First-principles data

orthorhombic TiV3 (space group Cmcm, No. 63) / rVV10 / electronic density of states near the Fermi level (within about 0.2 eV) 1.683 states/eV per atom